DFT results

Within r2SCAN, rock-salt BiLu in Fm$\bar{3}$m, #225 is found to have an average volume per atom of 29.8 Å^3/atom.

Within r2SCAN, a (311)-oriented η-Nb$_3$Ni$_2$Si surface (treated as non-magnetic) is found to have a γ$_{surf}$ of 2.64 J/m^2.

a (101)-oriented orthorhombic BBaBiO$_4$ surface in Pnma, #62 was studied in r²SCAN+rVV10, where its γ$_{surf}$ equals 0.46 J/m^2.

monoclinic O$_{64}$Sc$_{15}$Ta$_{16}$Tl in C2, #5 was studied in HSE06, where its calculated bandgap equals 4.89 eV.

monoclinic BaO$_5$Sr$_4$ in C2/m, #12 was studied in r2SCAN, where its net magnetic moment μ equals 0.00 μ_B/atom.

The (10-2) surface of PdIrO4 in P2/m was studied in r2SCAN, where its electron work function equals 6.22 eV.

tetragonal Ag$_2$CaO$_4$ in I4$_1$/a, #88 was studied in r2SCAN, where its crystallographic density D$_x$ equals 5.99 g/cm3, its energy above the convex hull of competing phases equals -63 meV per atom and its E$_{coh}$ equals 3.84 eV/atom.

trigonal O$_6$Sc$_2$Te in P321, #150 was studied in r2SCAN, where its STH level depth equals 1.92 eV, its hole self-trapping energy equals 0.73 eV and its depth of the self-trapped hole level on O equals 1.92 eV.

Ho6TlGa2 in Immm was studied in r2SCAN, where its crystallographic density D$_x$ equals 9.19 g/cm3, its energy above the convex hull of competing phases equals 10 meV per atom and its DOS(E$_F$) equals 0.53 per eV per atom.

cubic Co$_{16}$InSi$_{15}$ in Fm$\bar{3}$m, #225 was studied in r2SCAN, where its K$_0$ equals 222 GPa.

Within r2SCAN, orthorhombic AgCd$_2$InS$_4$ in Pmn2$_1$, #31 is found to have a crystallographic density D$_x$ of 4.78 g/cm3, an energy above the convex hull of competing phases of 1 meV per atom and an E$_{coh}$ of 3.09 eV/atom.

Within r2SCAN, rhombohedral Al$_7$Ta$_4$Ti$_2$ in R$\bar{3}$m, #166 is found to have an rms group velocity of electrons at the Fermi energy of 2.95 10⁵ m/s, an unscreened plasma frequency along a of 3.06 eV, a b-axis plasma frequency of 3.06 eV and a plasma frequency ω$_p$ along c of 2.70 eV.